Computed values

compound	case	theory	remark	result
clean (110)-oriented RuAl surface	C atom (bonded to H, 2 C and Mg; one of 2 alike) of intact adsorbed MgCp2, surface coverage 1.00 nm⁻²	r2SCAN ΔSCF on r2SCAN+rVV10 geometries	its lab check passed, but had no case like this; partly dissociated, with a bond stretched by over 18%; at best metastable, as a reacted form is lower	EB(C 1s) (EF = 0, calibrated to one experimental line) 284.15 eV
4H-SiC	aluminum–fluorine defect pair (Al_Si–F_i), 4H polytype, charge -1, spin 1/2, on the hexagonal site of Si, about C1 symmetry, nucleus: F with 1 Al at 1.77 Å and 1 Si at 1.83 Å, part of the defect, 2.21 Å from the atom with the most spin	hybrid DFT (HSE06)	this charge is never the stable one; in a test radical the isotropic part was over 25% off the all-electron value	¹⁹F isotropic hyperfine interaction A_iso 194 MHz; ¹⁹F dipolar hyperfine coupling T (A∥ = A_iso + 2T) 126 MHz
bare amorphous Al2O3 substrate	C atom (in C2H6In; bonded to 3 H and In; one of 2 alike) of reacted InMe3 (split into C2H6In (on O) and CH3 (on Al)), surface coverage 0.90 nm⁻²	r2SCAN+rVV10	one small patch, and a learned potential made the glass; other products may be lower	carbon–hydrogen bond length 1.09 Å; carbon–indium bond length 2.14 Å; vertical position with respect to the top non-H surface atom prior to adsorption 1.8 Å
amorphous Ga-Zn mixed oxide with a molar Ga-to-Zn ratio of 5:1	Ga atom (bonded to 4 O; 3.99 Å from the defect) at an O vacancy holding one H (charge +1; as H on metal; the missing O was bonded to 3 Ga; nearest metals Ga at 1.6 Å, Ga at 1.9 Å, Ga at 3.0 Å, Ga at 3.2 Å and Ga at 3.6 Å)	HSE06 on r2SCAN geometries	such values missed their lab check; a learned potential made the glass; includes a lasting rearrangement of the glass	nuclear quadrupole coupling constant C_Q of ⁷¹Ga 18.8 MHz
reaction Ru(PhEt)(chd)* + O* → Ru(PhEt)* + cyclo[CH(O)CH2CH2CHCHCH]* on Ru(10-11)	PhEt: ethylbenzene, chd: 1,3-cyclohexadiene	r2SCAN+rVV10//rev-vdW-DF2	this method puts whole depositions too far uphill; an adsorbed state has a lower form, perhaps behind a barrier	reaction energy at infinite separation of the adsorbed species -2.15 eV
amorphous In-Ga mixed oxide with a molar In-to-Ga ratio of 1:1	O atom (bonded to 3 In and 1 Ga; 3.37 Å from the defect) at interstitial H (charge +1; as a hydroxyl; nearest metals In at 2.5 Å, Ga at 2.7 Å, In at 2.7 Å, In at 2.8 Å and Ga at 2.9 Å)	DFT (r2SCAN)	such values missed their lab check; a learned potential made the glass	C_Q(¹⁷O) 2.31 MHz; electric field gradient asymmetry parameter 0.53
amorphous Ga-Zn mixed oxide with a molar Ga-to-Zn ratio of 1:5	O atom (bonded to 4 Zn; 3.34 Å from the defect) at an O vacancy (charge +2; the missing O was bonded to 1 Ga and 3 Zn; nearest metals Zn at 1.8 Å, Zn at 2.1 Å, Zn at 2.3 Å, Ga at 2.5 Å and Zn at 3.2 Å)	DFT (r2SCAN)	not checked against measurements; a learned potential made the glass; without the cell's charged background, about 0.2 eV higher per unit of positive charge; with the core hole its sign may differ	O 1s BE shift (initial state only) vs. mean O BE of the defect-free film 0.00 eV; change in the atom's initial-state O 1s binding energy on introducing the defect -0.04 eV
the gas-phase insertion TiI4 + GeH2 → Ti(GeH2I)I3	-	ωB97X-D3(BJ)	a species has a lower, rearranged form	reaction entropy ΔSr (298 K, 1 bar) -141.0 J/(mol K); change in zero-point energy on reaction 13.3 kJ mol⁻¹
GaN(10-10) surface with each top-layer Ga capped by one NH2 and each top-layer N by one H	band of the free N-H stretch of hydrogen-bonded NH2 bonded to Ga (one mode per cell) at the reacting site after the step N-H* + HfCl4 → N-HfCl3* + HCl, cell covering 1.0 square nanometres	DFT-PBEsol	not checked against measurements; the product may have lower forms; rough, from few k-points	sum of the two in-plane components of the infrared intensity per cell 15 km/mol
bixbyite Y2O3	substitutional zirconium on the yttrium site (Zr_Y), at the Y site with 6 O neighbors (average distance 2.28 Å), spin moment 0 μB in the +1 charge state and 1 μB in the 0 charge state, with the +1 charge state in a metastable structure	hybrid DFT (HSE06)	-	mass-weighted structural difference ΔQ = (Σ mi ΔR_i²)^½ between charge states +1 and 0 2.41 amu^½ Å; peak atomic displacement for the +1/0 charge-state pair 0.16 Å
non-polar orthorhombic (Pbcn) HfO2 with N on 3.12% of the anion sites and compensating vacancies on 1.56% of the O sites	pseudomorphic to the polar phase's (111) plane biaxially strained by +2%, adopting its own minimum-energy orientation, Hf32O61N2 cell	r2SCAN+rVV10	not checked against measurements	pseudocubic short-axis length 5.010 Å; intermediate pseudocubic lattice constant 5.185 Å; largest of the three pseudocubic cell lengths 5.503 Å
reaction of the silicon oxynitride model cluster Si(NH2)(OH)2-OSiH3 with aqueous H2F3⁻ to break the Si–O bond	associative pathway, 3 additional explicit waters, etchant concentration 1 mol/L	ωB97M-V/SMD//B3LYP-D4	this method missed its lab check	reactant complex (RC) electronic energy relative to infinitely separated reactants -79.0 kJ mol⁻¹; electronic energy of the first saddle point (Si–F bond formation) measured from the separated reactants -65.1 kJ mol⁻¹; ΔEel (separated reactants → INT1 adduct) -125.0 kJ mol⁻¹; electronic energy of transition state 2 with respect to the isolated reactants, Si-F formation and H transfer -85.9 kJ mol⁻¹; ΔE_elec of INT2 (adduct) vs. separated reactants -111.9 kJ mol⁻¹; electronic energy ΔE of the third TS (transfer of H) measured from the isolated reactants -109.5 kJ mol⁻¹
β-Si3N4	hafnium–vacancy defect pair (Hf_Si–v_N), 3-fold Si-coordinated N site, mean distance 1.74 Å, total magnetic moment 1 μB for q = -2 and 0 μB for q = -3	DD-r2SCAN	such values missed their lab check	free-to-bound emission linewidth at 0 K (hole capture in charge state -3) 0.64 eV
zinc-blende GaAs	boron–magnesium defect pair (B_Ga–Mg_Ga), charge -1, Cs symmetry, local vibrational mode: the 2nd highest of 6	PBEsol at r2SCAN's lattice	-	harmonic wavenumber for a supercell of 64 lattice sites with single-k-point sampling 506 cm^-1
HfO2(-111) (monoclinic, fluorinated, F coverage 18.3 nm⁻²)	surface F atom (bonded to 2 Hf, and to Zr of the adsorbate; 0.4 Å below the adsorbate-free surface's top heavy atom; F-Hf 2.13 to 2.18 Å, F-adsorbate Zr 2.26 Å) beside intact adsorbed Zr(NMe2)4, surface coverage 0.76 nm⁻²	HSE06 ΔSCF on r2SCAN+rVV10 geometries	its lab check passed, but had no case like this; the surface is metastable, as it has a lower form; a bond of the surface opens	F 1s core-level binding energy (CLBE, from the surface's pre-adsorption vacuum level, aligned to one measured peak) 693.41 eV
reaction CO* → C* + O* on Al-terminated γ-TiAl(110) precovered with 17.5 Al per nm²	1.37 nm² of surface per periodic cell	RPBE//rev-vdW-DF2	-	transition-state energy relative to the adsorbed reactant 0.12 eV; activation barrier for the back reaction starting from separately adsorbed products 1.82 eV; TS energy vs. gas-phase reactant 0.21 eV; transition-state destabilization relative to the clean surface, both energies referenced to the gas (positive = less stable) 0.60 eV
gas-phase reaction Hf(tBu)(OMe)3 → Hf(OMe)3 + tBu	-	a collision-limit estimate on ωB97M-V//PBE0-D3(BJ)	not checked against measurements	common logarithm of an upper bound on the high-pressure-limit rate constant in s⁻¹ at 200 °C -9.8; common logarithm of an upper bound on the high-pressure-limit rate constant in s⁻¹ at 300 °C -4.5; common logarithm of an upper bound on the high-pressure-limit rate constant in s⁻¹ at 400 °C -0.7
the reaction N2O* → N2* + O* on Mo(110) precovered with 8.9 Cl per nm²	1.12 nm² cell	harmonic transition-state theory on RPBE//rev-vdW-DF2	the barrier may be far too high, as the path may not begin at the reactant's lowest pose; the layer rearranges into a higher form than its reference, and a lower one may exist	decadic logarithm of the reactive sticking coefficient at 300 °C in the absence of blocking by the layer -12.2
F on O's site in amorphous Ga-Zn oxide (Ga:Zn = 2:1)	at an O site originally bonded to Ga at 1.84 Å, Ga at 1.86 Å, Ga at 1.87 Å	HSE06 (relaxed in HSE06)	a learned potential made the glass; not checked against measurements; one site in one model	Fermi level, counted upwards from the conduction band minimum, at which the ion takes two electrons and parts into a neutral O vacancy and a distant ion (charge +1) -0.06 eV
bare Co(0001)	reaction CCTBA → CO* + C11H10Co2O5* (dissociative adsorption), 0.84 nm² cell	transition-state theory on rev-vdW-DF2//r2SCAN+rVV10	r2SCAN+rVV10 missed its lab check on barriers; crowded by its periodic images	log10 of the surface reaction rate constant in s⁻¹, starting from the adsorbed state, at 100 °C 6.9; log10 of the surface reaction rate constant in s⁻¹, starting from the adsorbed state, at 200 °C 8.2; log10 of the surface reaction rate constant in s⁻¹, starting from the adsorbed state, at 300 °C 9.1; log10 of the surface reaction rate constant in s⁻¹, starting from the adsorbed state, at 400 °C 9.7
Nb impurity at the Σ5 (310)[001] symmetric tilt grain boundary in face-centered cubic Rh	optimal segregation site, A = 0.91 nm² per solute atom	DFT (r2SCAN)	-	d_min(Nb-Rh) at the Nb solute 2.62 Å; Nb solute charge from Bader analysis 1.53 e; atomic volume of the Nb solute (Voronoi) 13.8 Å3
IrCl(CO)3* dissociation to Ir(CO)3* + Cl* on NH/Ir(111) with 5.8 NH species/nm²	1.03 nm² of surface per periodic cell	harmonic transition-state theory on rev-vdW-DF2	this method missed its lab check on clean surfaces' barriers; the saddle has no imaginary mode on a rigid slab; may be too fast, as any rise to the separated fragments isn't counted	decadic logarithm of the reactive sticking coefficient at 300 °C in the absence of blocking by the layer 0.0
aqueous-phase Si–N bond cleavage of Si(OSiH3)(NH2)2–NHSiH3 (silicon oxynitride cluster) by HF2⁻ in the presence of NH4⁺	3 additional explicit water molecules, 1 M preassociated etchant, associative pathway	r2SCAN-D4/SMD//B3LYP-D4	this method missed its lab check	ΔGRC relative to isolated reactants (T = 25 °C) 13.2 kJ mol⁻¹; Gibbs free energy of the first transition state (Si-F bond formation) relative to the separated reactants at 25 °C 18.9 kJ mol⁻¹; Gibbs energy change from the separated reactants to the first intermediate (adduct) at 25 °C -41.8 kJ mol⁻¹; ΔG(separated reactants → TS2) at 25 °C with 2 H transfers in TS2 -17.9 kJ mol⁻¹; Gibbs free energy of the second intermediate (adduct) relative to the separated reactants at 25 °C -33.3 kJ mol⁻¹; Gibbs free energy of TS3 (Si-F bond formation) relative to the separated reactants at 25 °C -6.6 kJ mol⁻¹
bare CoSi2(111), ending in a Si-Co-Si trilayer	ordered monolayer of the thiol C10H5F17S (R-SH → RS* + ½ H2, R = 1H,1H,2H,2H-perfluorodecyl), molecular coverage 2.34 nm⁻², 2 per periodic cell	rev-vdW-DF2	not checked against measurements	reaction energy per molecule relative to the uncoated surface and gas-phase molecules (negative = favorable) -2.08 eV; area-normalised energy of reaction between the uncoated substrate and the vapour (negative when exothermic) -4.9 eV/nm²; work function Φ of the uncoated substrate 5.31 eV